DFT results

Crystal  Symmetry  Functional  ΔE_f [eV atom⁻¹]
Tm2AlS  Cmcm  HSE06  -1.29
Y2FeCrO6  P21/c  r2SCAN  -3.01